Simulation summary

[HSEsol] WMoSTe3 [P2_1/m], 2D form, 2 monolayers: absorbed-to-incident intensity ratio I_abs/I0 at 589 nm (free-standing film) = 15.79 %, absorbed-to-incident intensity ratio I_abs/I0 at 193 nm (free-standing film) = 23.80 %
[GGA-PBEsol] LiCaSb [Pnma], (001) face, 4.1 Å thick layer: absorbed-to-incident intensity ratio I_abs/I0 at 589 nm (free-standing film) = 4.548 %, absorbed-to-incident intensity ratio I_abs/I0 at 193 nm (free-standing film) = 5.273 %